We ran Eliashberg theory (on r2SCAN's linear response, with PBEsol's spin-orbit correction) on Y3SnB (space group Pm-3m) (spin-orbit: if heavy) and found that its r2SCAN superconducting transition temperature from isotropic Eliashberg theory including any spin-orbit correction is 0.0 K, its anisotropic Eliashberg T<sub>c</sub> (r2SCAN, with any spin-orbit correction) is 0.0 K, its r2SCAN electron-phonon coupling constant λ including any spin-orbit correction is 0.22, its r2SCAN logarithmically averaged phonon energy ħω_log, with the spin-orbit coupling correction if any is 19.1 meV, its linear specific heat coefficient γ<sub>el</sub> (r2SCAN, incl. any SOC correction) is 3.88 mJ/(mol K²) and its λ⟨ω²⟩ (r2SCAN, with any SOC correction) is 238 meV².

When YTc<sub>3</sub>Si<sub>2</sub> (space group Cmcm) (spin-orbit: if heavy) is calculated with isotropic Eliashberg theory in r2SCAN, the r2SCAN superconducting transition temperature from isotropic Eliashberg theory including any spin-orbit correction is 2.2 K.

We ran isotropic Eliashberg theory in r2SCAN on La<sub>2</sub>Y (space group Cmcm) (spin-orbit: if heavy) (remark: relaxed again to a volume 8% larger than its try's) and found that its r2SCAN superconducting transition temperature from isotropic Eliashberg theory including any spin-orbit correction is 6.7 K.

When Th<sub>3</sub>PaC<sub>4</sub> (space group R-3m) (spin-orbit: if heavy) is calculated with Eliashberg theory (on r2SCAN's linear response, with PBEsol's spin-orbit correction), the r2SCAN superconducting transition temperature from isotropic Eliashberg theory including any spin-orbit correction is 2.8 K, the anisotropic Eliashberg T<sub>c</sub> (r2SCAN, with any spin-orbit correction) is 2.5 K, the dimensionless e-ph coupling constant is 0.53, the electron-phonon-coupling-weighted log-average phonon energy is 28.1 meV, the linear specific heat coefficient γ<sub>el</sub> (r2SCAN, incl. any SOC correction) is 9.97 mJ/(mol K²) and the clean-limit λ<sub>L</sub> (r2SCAN, SOC-corrected where applicable) is 86 nm.

We ran isotropic Eliashberg theory in r2SCAN on CuS2 (space group Pa-3) (spin-orbit: if heavy) and found that its r2SCAN superconducting transition temperature from isotropic Eliashberg theory including any spin-orbit correction is 1.5 K.

We ran Eliashberg theory (on r2SCAN's linear response, with PBEsol's spin-orbit correction) on Ta<sub>2</sub>Si<sub>2</sub>P<sub>5</sub> (space group R3m) (spin-orbit: if heavy) and found that its r2SCAN superconducting transition temperature from isotropic Eliashberg theory including any spin-orbit correction is 2.7 K, its anisotropic Eliashberg T<sub>c</sub> (r2SCAN, with any spin-orbit correction) is 3.5 K, its r2SCAN electron-phonon coupling constant λ including any spin-orbit correction is 0.61, its r2SCAN logarithmically averaged phonon energy ħω_log, with the spin-orbit coupling correction if any is 15.8 meV, its linear specific heat coefficient γ<sub>el</sub> (r2SCAN, incl. any SOC correction) is 12.29 mJ/(mol K²) and its clean-limit λ<sub>L</sub> (r2SCAN, SOC-corrected where applicable) is 122 nm.

When Zr<sub>4</sub>RhN<sub>2</sub> (space group I4/mmm) (spin-orbit: if heavy) is calculated with isotropic Eliashberg theory in r2SCAN, the r2SCAN superconducting transition temperature from isotropic Eliashberg theory including any spin-orbit correction is 8.7 K.

When Li<sub>4</sub>C<sub>4</sub>Bi (space group R-3m) (spin-orbit: if heavy) is calculated with Eliashberg theory (on r2SCAN's linear response, with PBEsol's spin-orbit correction), the r2SCAN superconducting transition temperature from isotropic Eliashberg theory including any spin-orbit correction is 1.1 K, the anisotropic Eliashberg T<sub>c</sub> (r2SCAN, with any spin-orbit correction) is 1.1 K, the r2SCAN electron-phonon coupling constant λ including any spin-orbit correction is 0.42, the r2SCAN logarithmically averaged phonon energy ħω_log, with the spin-orbit coupling correction if any is 60.0 meV, the linear specific heat coefficient γ<sub>el</sub> (r2SCAN, incl. any SOC correction) is 2.67 mJ/(mol K²) and the clean-limit λ<sub>L</sub> (r2SCAN, SOC-corrected where applicable) is 68 nm.

We ran isotropic Eliashberg theory in r2SCAN on L12 Cu<sub>3</sub>Ag (space group Pm-3m) and found that its r2SCAN superconducting transition temperature from isotropic Eliashberg theory including any spin-orbit correction is 0.0 K.

When Sc<sub>3</sub>SiTe<sub>2</sub> (space group P-3m1) (spin-orbit: if heavy) is calculated with Eliashberg theory (on r2SCAN's linear response, with PBEsol's spin-orbit correction), the r2SCAN superconducting transition temperature from isotropic Eliashberg theory including any spin-orbit correction is 0.0 K, the anisotropic Eliashberg T<sub>c</sub> (r2SCAN, with any spin-orbit correction) is 0.0 K, the r2SCAN electron-phonon coupling constant λ including any spin-orbit correction is 0.26, the r2SCAN logarithmically averaged phonon energy ħω_log, with the spin-orbit coupling correction if any is 16.2 meV, the linear specific heat coefficient γ<sub>el</sub> (r2SCAN, incl. any SOC correction) is 7.07 mJ/(mol K²) and the electron–phonon coupling constant times mean square phonon energy is 108 meV².

We ran isotropic Eliashberg theory in r2SCAN on CaYRh<sub>4</sub> (space group F-43m) (spin-orbit: if heavy) and found that its r2SCAN superconducting transition temperature from isotropic Eliashberg theory including any spin-orbit correction is 0.4 K.

We ran Eliashberg theory (on r2SCAN's linear response, with PBEsol's spin-orbit correction) on ThSn<sub>4</sub> (space group P4/mmm) (spin-orbit: if heavy) and found that its r2SCAN superconducting transition temperature from isotropic Eliashberg theory including any spin-orbit correction is 4.2 K, its anisotropic Eliashberg T<sub>c</sub> (r2SCAN, with any spin-orbit correction) is 4.5 K, its r2SCAN electron-phonon coupling constant λ including any spin-orbit correction is 0.90, its r2SCAN logarithmically averaged phonon energy ħω_log, with the spin-orbit coupling correction if any is 7.7 meV, its linear specific heat coefficient γ<sub>el</sub> (r2SCAN, incl. any SOC correction) is 13.84 mJ/(mol K²) and its clean-limit λ<sub>L</sub> (r2SCAN, SOC-corrected where applicable) is 56 nm.

When Cu<sub>7</sub>Be<sub>6</sub> (space group I4/mmm) is calculated with isotropic Eliashberg theory in r2SCAN, the r2SCAN superconducting transition temperature from isotropic Eliashberg theory including any spin-orbit correction is 0.0 K.

When Ni<sub>3</sub>N (space group P6<sub>3</sub>22) is calculated with isotropic Eliashberg theory in r2SCAN, the r2SCAN superconducting transition temperature from isotropic Eliashberg theory including any spin-orbit correction is 0.0 K.

When HfZrNbTe2 (space group I4mm) (spin-orbit: if heavy) is calculated with Eliashberg theory (on r2SCAN's linear response, with PBEsol's spin-orbit correction), the r2SCAN superconducting transition temperature from isotropic Eliashberg theory including any spin-orbit correction is 0.3 K, the anisotropic Eliashberg T<sub>c</sub> (r2SCAN, with any spin-orbit correction) is 0.4 K, the r2SCAN electron-phonon coupling constant λ including any spin-orbit correction is 0.41, the r2SCAN logarithmically averaged phonon energy ħω_log, with the spin-orbit coupling correction if any is 14.0 meV, the linear specific heat coefficient γ<sub>el</sub> (r2SCAN, incl. any SOC correction) is 8.05 mJ/(mol K²) and the clean-limit λ<sub>L</sub> (r2SCAN, SOC-corrected where applicable) is 73 nm.

We ran isotropic Eliashberg theory in r2SCAN on Zr<sub>2</sub>NbC<sub>3</sub> (space group P6<sub>3</sub>/mmc) (spin-orbit: if heavy) and found that its r2SCAN superconducting transition temperature from isotropic Eliashberg theory including any spin-orbit correction is 26.4 K.